Relaxed structures from a DFT study of the asymmetric 27.8° grain boundary (2 -8 7)/(-10 4 1) (Σ13) in L12 Al3Li

They can include metastable forms and reference structures, such as a clean host or a free molecule. Learned potentials proposed many of the starting structures, and made any amorphous part.

A form of the boundary (261 Al and 87 Li atoms), relaxed in r2SCAN:
348
Lattice="12.0028 0 0.0018 4.0009 14.4256 0.0006 0.8146 -3.4909 32.8233" pbc="T T T"
Al 0 0 0
Li 2 7.213 0
Al 2.672 0.926 0.174
Al 4.668 8.143 0.177
Al 5.342 1.847 0.38
Li 7.33 9.076 0.377
Al 8.008 2.772 0.558
Al 9.999 9.995 0.559
Al 10.673 3.691 0.749
Li 12.66 10.913 0.742
Al 1.341 4.621 0.916
Al 15.331 11.835 0.931
Al 4.005 5.549 1.112
Li 6.002 12.758 1.114
Al 6.675 6.481 1.263
Al 8.675 13.685 1.286
Li 7.334 0.185 1.489
Al 9.337 7.396 1.479
Al 10.002 1.112 1.667
Al 12.007 8.316 1.653
Li 0.675 2.043 1.82
Al 2.669 9.251 1.835
Al 3.344 2.963 2.043
Al 5.346 10.174 2.045
Li 6.01 3.886 2.204
Al 8.007 11.094 2.23
Al 8.679 4.804 2.396
Al 10.674 12.018 2.41
Li 11.344 5.722 2.608
Al 13.319 12.945 2.61
Al 2.017 6.648 2.749
Al 4.001 13.867 2.751
Li 4.692 7.607 2.937
Al 2.664 0.381 2.955
Al 7.362 8.498 3.145
Al 5.327 1.289 3.17
Al 8.003 2.224 3.349
Li 10.02 9.431 3.31
Al 10.684 3.14 3.531
Al 12.668 10.333 3.535
Al 1.353 4.04 3.701
Li 3.336 11.246 3.662
Al 4.038 5.015 3.892
Al 6.013 12.217 3.899
Al 6.683 5.92 4.016
Li 8.691 13.139 4.01
Al 7.31 -0.354 4.282
Al 9.333 6.838 4.282
Li 9.972 0.579 4.43
Al 11.976 7.751 4.431
Al 12.658 1.478 4.549
Al 2.659 8.677 4.58
Li 3.371 2.454 4.85
Al 5.385 9.647 4.883
Al 5.969 3.324 4.977
Al 8.002 10.524 4.962
Li 8.695 4.211 5.172
Al 10.69 11.45 5.217
Al 13.292 12.358 5.345
Al 11.32 5.13 5.406
Li 13.951 6.019 5.431
Al 15.897 13.225 5.463
Al 2.712 -0.141 5.665
Al 4.748 7.091 5.677
Li 7.329 7.984 6.047
Al 5.289 0.824 6.072
Al 7.936 1.706 6.136
Al 9.997 8.906 6.1
Al 1.363 3.372 6.432
Al 3.36 10.628 6.409
Li 12.68 9.842 6.625
Al 6.663 5.277 6.66
Al 8.648 12.519 6.666
Li 10.651 2.64 6.756
Li 5.92 11.922 6.829
Al 9.222 6.27 7.04
Al 9.887 -0.11 7.108
Li 3.838 4.95 7.15
Al 11.995 7.149 7.071
Li 11.142 13.568 7.051
Al 0.633 0.691 7.185
Al 2.673 7.857 7.192
Al 3.653 2.323 7.794
Al 5.526 9.408 7.763
Al 8.435 3.788 8.073
Al 10.491 11.011 8.064
Al 13.312 5.293 8.347
Al 15.32 12.493 8.333
Li 3.555 -0.344 8.436
Al 5.598 6.814 8.491
Al 10.341 8.311 8.715
Al 8.324 1.141 8.783
Al 5.757 3.972 8.94
Al 7.734 11.18 8.877
Li 13.043 2.55 9.018
Al 15.038 9.763 8.971
Li 10.552 5.404 9.173
Al 12.535 12.674 9.15
Al 5.686 1.215 9.397
Li 7.673 8.413 9.427
Al 1.092 -0.285 9.596
Al 3.122 6.916 9.607
Al 10.356 2.719 9.829
Al 12.406 9.923 9.762
Al 3.148 4.169 9.967
Al 7.763 5.674 10.033
Li 5.128 11.354 9.981
Al 9.76 12.922 9.986
Al 12.412 7.162 10.238
Li 10.404 -0.039 10.278
Al 3.087 1.419 10.487
Al 5.058 8.628 10.527
Al 9.688 10.142 10.642
Li 7.68 2.913 10.709
Al 12.422 4.378 10.896
Al 14.394 11.604 10.878
Al 7.127 13.017 10.998
Li 5.126 5.807 11.08
Al 7.705 0.078 11.219
Al 9.732 7.316 11.195
Al 12.38 1.582 11.472
Li 14.375 8.803 11.487
Al 5.09 3.048 11.583
Al 7.086 10.266 11.573
Al 9.724 4.552 11.785
Li 11.724 11.77 11.787
Al 0.401 -1.196 12.041
Al 2.399 5.994 12.039
Li 5.072 0.293 12.129
Al 7.081 7.495 12.127
Al 11.717 8.983 12.326
Al 9.71 1.775 12.354
Li 2.408 3.231 12.542
Al 4.401 10.462 12.56
Al 7.09 4.743 12.701
Al 9.082 11.96 12.68
Al 9.736 -0.986 12.908
Li 11.731 6.22 12.884
Al 2.413 0.47 13.089
Al 4.408 7.678 13.095
Li 9.072 9.165 13.246
Al 7.066 1.948 13.266
Al 11.725 3.434 13.465
Al 13.734 10.656 13.456
Al 4.412 4.895 13.644
Li 6.429 12.121 13.617
Al 7.071 -0.819 13.823
Al 9.078 6.391 13.825
Li 11.736 0.667 14.042
Al 13.729 7.87 14.011
Al 4.41 2.134 14.193
Al 6.414 9.343 14.173
Li 9.074 3.617 14.387
Al 11.07 10.83 14.366
Al 13.738 5.091 14.583
Al 15.739 12.31 14.581
Al 4.414 -0.633 14.742
Li 6.414 6.574 14.744
Al 9.071 0.846 14.945
Al 11.067 8.057 14.933
Al 1.744 2.318 15.125
Li 3.733 9.53 15.123
Al 6.413 3.799 15.293
Al 8.413 11.016 15.281
Al 11.074 5.285 15.498
Li 13.072 12.505 15.498
Al 1.75 -0.451 15.666
Al 3.742 6.76 15.677
Al 8.409 8.243 15.849
Li 6.417 1.027 15.858
Al 13.066 9.727 16.041
Al 11.079 2.511 16.053
Li 3.751 3.981 16.227
Al 5.746 11.197 16.209
Al 6.411 -1.745 16.412
Al 8.412 5.467 16.412
Al 11.078 -0.263 16.614
Li 13.072 6.953 16.596
Al 3.758 1.207 16.782
Al 5.745 8.424 16.77
Al 8.414 2.692 16.974
Li 10.406 9.907 16.965
Al 13.081 4.174 17.146
Al 15.074 11.386 17.157
Li 3.751 -1.57 17.325
Al 5.749 5.65 17.325
Al 8.411 -0.081 17.543
Al 10.41 7.136 17.53
Li 13.09 1.405 17.7
Al 15.08 8.617 17.699
Al 5.756 2.878 17.89
Al 7.752 10.088 17.879
Li 10.409 4.361 18.08
Al 12.409 11.567 18.081
Al 1.084 -1.376 18.242
Al 3.085 5.844 18.24
Li 7.75 7.317 18.436
Al 5.753 0.105 18.457
Al 12.413 8.801 18.63
Al 10.409 1.592 18.651
Al 3.094 3.064 18.812
Li 5.087 10.267 18.782
Al 7.746 4.544 18.999
Al 9.752 11.753 19
Li 10.395 -1.186 19.206
Al 12.412 6.04 19.179
Al 3.09 0.279 19.368
Al 5.098 7.501 19.358
Li 7.751 1.77 19.577
Al 9.757 8.986 19.557
Al 12.416 3.257 19.728
Al 14.41 10.465 19.734
Li 5.092 4.714 19.939
Al 7.088 11.921 19.915
Al 7.742 -1.025 20.143
Al 9.734 6.191 20.122
Al 12.423 0.472 20.263
Li 14.415 7.704 20.281
Al 5.106 1.952 20.497
Al 7.113 9.16 20.47
Al 9.742 3.44 20.696
Li 11.751 10.642 20.694
Al 14.425 4.941 20.784
Al 16.422 12.131 20.782
Li 5.099 -0.836 21.036
Al 7.1 6.383 21.038
Al 11.733 7.887 21.24
Al 9.737 0.668 21.25
Li 2.448 2.132 21.337
Al 4.443 9.352 21.351
Al 7.091 3.619 21.628
Al 9.118 10.856 21.604
Li 11.698 5.128 21.743
Al 9.696 -2.082 21.825
Al 2.429 -0.67 21.945
Al 4.401 6.557 21.928
Li 9.143 8.022 22.114
Al 7.135 0.793 22.181
Al 11.766 2.306 22.296
Al 13.736 9.516 22.337
Li 6.42 10.974 22.545
Al 4.412 3.773 22.585
Al 7.063 -1.987 22.837
Li 11.696 -0.419 22.842
Al 9.06 5.261 22.79
Al 13.676 6.766 22.856
Al 6.467 8.216 22.994
Al 4.417 1.011 23.061
Al 13.701 4.019 23.217
Al 15.732 11.219 23.228
Li 9.151 2.522 23.397
Al 11.137 9.72 23.426
Li 6.271 5.53 23.65
Al 4.289 -1.739 23.673
Li 3.78 8.385 23.805
Al 9.09 -0.246 23.947
Al 1.786 1.172 23.852
Al 11.066 6.962 23.883
Al 8.499 9.793 24.041
Al 6.482 2.623 24.108
Al 11.225 4.12 24.332
Li 13.268 11.279 24.388
Al 1.504 -1.558 24.49
Al 3.511 5.642 24.476
Al 6.333 -0.077 24.759
Al 8.388 7.147 24.75
Al 13.17 8.611 25.03
Al 11.297 1.526 25.06
Al 14.15 3.078 25.631
Al 16.191 10.244 25.639
Li 12.985 5.985 25.673
Al 6.936 11.045 25.716
Li 5.681 -2.633 25.772
Al 4.828 3.786 25.752
Al 7.601 4.665 25.783
Li 10.903 -0.987 25.994
Li 6.172 8.295 26.068
Al 8.175 -1.585 26.158
Li 4.143 1.092 26.198
Al 10.161 5.657 26.163
Al 13.464 0.306 26.414
Al 15.461 7.562 26.391
Al 6.826 2.028 26.723
Al 8.888 9.229 26.687
Li 9.495 2.951 26.776
Al 11.534 10.11 26.751
Al 12.075 3.844 27.146
Al 14.111 11.076 27.159
Al 0.926 -2.29 27.36
Li 2.872 4.915 27.392
Al 5.503 5.805 27.417
Al 3.532 -1.424 27.478
Al 6.133 -0.515 27.606
Li 8.129 6.723 27.651
Al 10.854 7.611 27.846
Al 8.821 0.411 27.861
Al 11.439 1.288 27.941
Li 13.452 8.48 27.973
Al 2.162 2.258 28.241
Al 4.166 9.456 28.275
Al 4.847 3.184 28.392
Li 6.852 10.356 28.393
Al 7.491 4.096 28.542
Al 9.513 11.289 28.541
Li 8.132 -2.204 28.813
Al 10.141 5.015 28.807
Al 10.811 -1.283 28.925
Al 12.785 5.92 28.931
Al 15.47 6.894 29.122
Li 13.487 -0.311 29.161
Al 4.155 0.601 29.288
Al 6.139 7.794 29.292
Li 6.804 1.504 29.513
Al 8.821 8.711 29.474
Al 9.461 2.436 29.679
Al 11.496 9.646 29.653
Li 12.131 3.328 29.886
Al 14.159 10.554 29.868
Al 0.82 -2.932 30.07
Al 14.807 4.287 30.074
Al 3.505 -2.01 30.213
Li 5.48 5.213 30.216
Al 6.149 -1.083 30.413
Al 8.145 6.131 30.428
Al 8.817 -0.16 30.593
Li 10.813 7.049 30.619
Al 11.477 0.761 30.778
Al 13.479 7.971 30.78
Al 2.151 1.684 30.987
Li 16.148 8.891 31.003
Al 4.817 2.618 31.17
Al 6.821 9.823 31.157
Al 7.486 3.538 31.344
Li 9.49 10.749 31.334
Al 8.148 -2.75 31.537
Al 10.148 4.453 31.56
Li 10.821 -1.823 31.709
Al 12.818 5.386 31.711
Al 1.493 -0.9 31.892
Al 15.482 6.313 31.907
Li 4.163 0.022 32.081
Al 6.15 7.243 32.074
Al 6.825 0.94 32.264
Al 8.815 8.163 32.265
Li 9.493 1.859 32.446
Al 11.481 9.087 32.443
Al 12.155 2.792 32.646
Al 14.152 10.009 32.65

A form of the boundary (261 Al and 87 Li atoms), relaxed in r2SCAN:
348
Lattice="12.0028 0 -0.0075 4.0009 14.4256 -0.0124 0.764 -3.5431 32.7887" pbc="T T T"
Al 0 0 0
Li 2 7.213 0
Al 2.671 0.928 0.172
Al 4.67 8.137 0.175
Al 5.341 1.851 0.385
Li 7.337 9.067 0.371
Al 8.005 2.776 0.558
Al 10.004 9.993 0.554
Li 12.67 10.916 0.738
Al 10.667 3.696 0.75
Al 1.335 4.621 0.921
Al 3.334 11.834 0.927
Al 4.002 5.547 1.115
Li 6.004 12.758 1.113
Al 6.678 6.48 1.274
Al 8.677 13.682 1.283
Li 7.335 0.184 1.483
Al 9.342 7.395 1.491
Al 12.016 8.325 1.649
Al 10.002 1.113 1.666
Li 0.671 2.041 1.82
Al 2.683 9.252 1.829
Al 3.34 2.962 2.044
Al 5.353 10.167 2.039
Li 6.009 3.893 2.211
Al 8.01 11.094 2.225
Al 8.68 4.808 2.404
Al 10.68 12.017 2.406
Li 11.346 5.722 2.612
Al 13.324 12.945 2.61
Al 2.019 6.652 2.746
Al 4.004 13.868 2.763
Li 4.702 7.599 2.943
Al 2.667 0.378 2.955
Al 7.364 8.502 3.136
Al 5.33 1.287 3.163
Al 7.998 2.228 3.34
Li 10.029 9.439 3.297
Al 10.67 3.132 3.534
Al 12.689 10.345 3.53
Al 1.337 4.046 3.703
Li 3.346 11.254 3.661
Al 4.039 5.012 3.9
Al 6.016 12.22 3.893
Li 8.702 13.138 4.011
Al 6.703 5.922 4.05
Al 7.324 -0.349 4.262
Al 9.355 6.844 4.279
Li 9.983 0.59 4.431
Al 11.998 7.784 4.416
Al 12.653 1.475 4.543
Al 2.677 8.684 4.581
Li 3.355 2.44 4.842
Al 5.39 9.637 4.876
Al 5.962 3.294 4.958
Al 8.003 10.531 4.958
Li 8.7 4.23 5.198
Al 10.697 11.442 5.209
Al 11.328 5.107 5.417
Li 13.952 6.023 5.415
Al 13.309 12.385 5.369
Al 15.912 13.226 5.475
Al 2.719 -0.147 5.663
Al 4.735 7.082 5.698
Li 7.319 7.972 6.005
Al 5.277 0.82 6.099
Al 7.966 1.7 6.112
Al 10.001 8.908 6.084
Al 1.349 3.389 6.425
Al 3.369 10.618 6.406
Al 10.682 2.659 6.63
Li 12.682 9.854 6.612
Al 6.625 5.182 6.685
Al 8.659 12.522 6.668
Li 5.932 11.894 6.807
Al 11.972 7.146 7.034
Li 11.183 13.56 6.993
Al 9.939 0.001 7.121
Li 3.827 4.903 7.139
Li 9.148 6.338 7.12
Al 0.652 0.711 7.179
Al 2.626 7.843 7.187
Al 3.562 2.258 7.793
Al 5.543 9.389 7.758
Al 8.425 3.708 8.025
Al 10.491 11.043 8.056
Al 13.305 5.312 8.334
Al 15.258 12.488 8.3
Li 3.48 -0.406 8.444
Al 5.612 6.783 8.471
Al 10.389 8.375 8.71
Al 8.205 1.084 8.766
Al 5.696 3.895 8.946
Al 7.718 11.143 8.862
Li 13.009 2.559 9.003
Al 15.042 9.732 8.963
Li 10.556 5.372 9.104
Al 12.492 12.643 9.149
Al 5.602 1.151 9.4
Li 7.681 8.384 9.423
Al 1.029 -0.306 9.585
Al 3.121 6.893 9.592
Al 10.331 2.648 9.702
Al 12.4 9.895 9.766
Li 5.097 11.334 9.95
Al 3.116 4.133 9.955
Al 7.732 5.609 9.962
Al 9.704 12.877 10.011
Al 12.4 7.138 10.241
Li 10.339 -0.081 10.263
Al 3.028 1.383 10.483
Al 5.049 8.596 10.508
Al 9.661 10.122 10.647
Li 7.649 2.87 10.673
Al 12.377 4.353 10.871
Al 14.375 11.578 10.863
Al 7.073 12.98 10.995
Li 5.104 5.764 11.061
Al 9.704 7.27 11.139
Al 7.65 0.035 11.205
Al 12.326 1.554 11.444
Li 14.36 8.769 11.479
Al 5.043 3.001 11.573
Al 7.052 10.232 11.562
Al 9.694 4.501 11.727
Li 11.692 11.733 11.778
Al 0.358 -1.226 12.029
Al 2.363 5.961 12.018
Li 5.019 0.252 12.127
Al 7.062 7.45 12.097
Al 9.67 1.741 12.313
Al 11.687 8.947 12.314
Li 2.365 3.195 12.522
Al 4.373 10.428 12.542
Al 7.061 4.7 12.669
Al 9.039 11.922 12.677
Al 9.694 -1.018 12.895
Li 11.691 6.185 12.863
Al 2.365 0.434 13.077
Al 4.381 7.637 13.075
Al 7.023 1.911 13.245
Li 9.04 9.116 13.226
Al 11.683 3.403 13.44
Al 13.7 10.62 13.44
Al 4.375 4.86 13.627
Li 6.388 12.082 13.609
Al 7.03 -0.854 13.811
Al 9.047 6.345 13.793
Li 11.694 0.634 14.022
Al 13.696 7.832 13.995
Al 4.368 2.097 14.178
Al 6.384 9.299 14.151
Li 9.034 3.581 14.354
Al 11.034 10.791 14.353
Al 13.702 5.052 14.561
Al 15.7 12.272 14.565
Al 4.372 -0.668 14.732
Li 6.384 6.533 14.719
Al 9.032 0.816 14.919
Al 11.034 8.016 14.916
Al 1.701 2.283 15.106
Li 3.702 9.49 15.103
Al 6.376 3.763 15.274
Al 8.376 10.972 15.269
Al 11.032 5.248 15.478
Li 13.033 12.469 15.477
Al 1.709 -0.488 15.651
Al 3.708 6.722 15.661
Li 6.377 0.993 15.842
Al 8.374 8.201 15.831
Al 11.035 2.476 16.033
Al 13.032 9.688 16.021
Li 3.711 3.946 16.21
Al 5.71 11.157 16.193
Al 8.374 5.43 16.393
Al 10.374 12.643 16.381
Al 11.037 -0.297 16.594
Li 13.036 6.914 16.576
Al 3.715 1.172 16.766
Al 5.712 8.384 16.754
Li 10.37 9.867 16.945
Al 8.374 2.659 16.955
Al 13.039 4.138 17.126
Al 15.038 11.348 17.136
Li 3.715 -1.609 17.309
Al 5.716 5.612 17.309
Al 8.371 -0.112 17.518
Al 10.371 7.097 17.513
Li 13.045 1.37 17.684
Al 15.046 8.577 17.681
Al 5.714 2.844 17.871
Al 7.715 10.044 17.868
Li 10.363 4.327 18.068
Al 12.375 11.528 18.055
Al 1.047 -1.412 18.222
Al 3.045 5.808 18.226
Al 5.713 0.069 18.434
Li 7.713 7.278 18.433
Al 10.364 1.561 18.636
Al 12.379 8.763 18.609
Al 3.051 3.028 18.792
Li 5.054 10.226 18.765
Al 7.701 4.515 18.994
Al 9.717 11.714 18.975
Li 10.359 -1.222 19.178
Al 12.373 6 19.16
Al 3.047 0.24 19.347
Al 5.064 7.457 19.347
Al 9.725 8.949 19.542
Li 7.707 1.744 19.561
Al 12.366 3.223 19.712
Al 14.382 10.426 19.71
Li 5.057 4.675 19.924
Al 7.053 11.878 19.892
Al 7.709 -1.062 20.109
Al 9.686 6.16 20.118
Al 12.374 0.432 20.245
Li 14.382 7.665 20.265
Al 5.06 1.913 20.473
Al 7.078 9.119 20.474
Al 9.686 3.41 20.69
Li 11.729 10.608 20.66
Al 14.384 4.899 20.769
Al 16.389 12.086 20.758
Li 5.055 -0.873 21.008
Al 7.053 6.359 21.06
Al 9.695 0.628 21.225
Al 11.704 7.859 21.213
Li 2.387 2.091 21.307
Al 4.422 9.306 21.343
Al 7.043 3.59 21.648
Al 9.097 10.825 21.582
Li 11.643 5.096 21.726
Al 9.674 -2.12 21.792
Al 2.372 -0.718 21.923
Al 4.37 6.507 21.916
Al 7.086 0.738 22.139
Li 9.099 7.99 22.113
Al 11.698 2.264 22.279
Al 13.719 9.477 22.304
Al 4.347 3.722 22.546
Li 6.408 10.941 22.524
Al 7.043 -2.017 22.776
Li 11.65 -0.474 22.837
Al 9.015 5.251 22.825
Al 13.631 6.727 22.832
Al 4.347 0.965 23.02
Al 6.416 8.212 23.084
Al 13.626 3.966 23.195
Al 15.718 11.166 23.202
Li 9.066 2.476 23.364
Al 11.145 9.709 23.386
Al 4.256 -1.783 23.638
Li 6.191 5.488 23.683
Al 1.705 1.128 23.823
Al 11.052 6.965 23.841
Li 3.738 8.301 23.784
Al 9.029 -0.283 23.925
Al 8.542 9.776 24.02
Al 6.358 2.485 24.077
Al 11.135 4.077 24.315
Li 13.267 11.266 24.343
Al 1.489 -1.628 24.487
Al 3.443 5.548 24.452
Al 6.256 -0.183 24.731
Al 8.322 7.152 24.762
Al 11.204 1.471 25.029
Al 13.185 8.602 24.994
Al 14.121 3.017 25.6
Li 12.921 5.956 25.648
Al 16.095 10.149 25.607
Li 7.6 4.522 25.667
Al 6.809 10.859 25.666
Li 5.564 -2.701 25.793
Al 4.775 3.714 25.753
Li 10.815 -1.034 25.98
Al 8.089 -1.662 26.119
Al 10.122 5.678 26.101
Li 4.066 1.006 26.174
Al 6.065 8.201 26.156
Al 13.378 0.242 26.381
Al 15.399 7.471 26.362
Al 6.746 1.952 26.703
Al 8.782 9.16 26.675
Al 11.47 10.04 26.687
Li 9.429 2.888 26.781
Al 12.012 3.778 27.088
Al 14.029 11.007 27.123
Al 0.835 -2.366 27.312
Al 3.438 -1.525 27.418
Li 14.798 4.837 27.364
Al 5.42 5.753 27.37
Al 6.051 -0.582 27.578
Li 8.047 6.63 27.589
Al 8.745 0.329 27.829
Al 10.786 7.566 27.828
Al 11.358 1.223 27.911
Li 13.392 8.42 27.945
Al 14.071 2.176 28.205
Al 16.098 9.385 28.236
Al 4.749 3.076 28.371
Li 6.765 10.27 28.356
Al 7.392 4.016 28.508
Al 9.423 11.209 28.524
Al 10.044 4.937 28.736
Li 8.045 -2.278 28.776
Al 10.732 -1.36 28.894
Al 12.708 5.848 28.886
Li 13.401 -0.394 29.126
Al 15.41 6.814 29.084
Al 4.058 0.515 29.257
Al 6.077 7.728 29.253
Al 8.749 8.632 29.447
Li 6.719 1.421 29.489
Al 11.417 9.573 29.624
Al 9.383 2.358 29.651
Li 12.045 3.261 29.843
Al 14.08 10.482 29.832
Al 12.743 -3.008 30.024
Al 14.728 4.208 30.041
Al 3.423 -2.085 30.176
Li 5.401 5.138 30.175
Al 6.067 -1.157 30.381
Al 8.067 6.052 30.382
Al 8.737 -0.234 30.561
Li 10.739 6.967 30.576
Al 11.394 0.693 30.748
Al 13.408 7.898 30.743
Al 14.064 1.607 30.958
Li 16.076 8.819 30.967
Al 4.731 2.535 31.137
Al 6.745 9.747 31.121
Al 7.405 3.465 31.296
Li 9.413 10.676 31.304
Al 8.07 -2.822 31.503
Al 10.069 4.38 31.513
Li 10.743 -1.898 31.673
Al 12.745 5.313 31.672
Al 13.413 -0.974 31.859
Al 15.412 6.239 31.866
Li 4.077 -0.056 32.049
Al 6.08 7.164 32.036
Al 6.743 0.867 32.233
Al 8.742 8.084 32.229
Li 9.41 1.793 32.415
Al 11.406 9.009 32.402
Al 12.077 2.723 32.612
Al 14.076 9.932 32.615
